Simulation summary

| compound | symmetry | system | theory | density of states N(E) averaged over approximately E$_F$ ± 0.4 eV [states/eV per atom] |
|---|---|---|---|---|
| FeB-type titanium monosilicide | - | neutral titanium vacancy (V$_\text{Ti}$), calculated in a cell of 32 atoms | DFT-PBEsol | 0.492 |
| ZrCuSiAs | P4/nmm | neutral Zr-on-Si antisite, 32-atom cell | DFT (LDA) | 0.350 |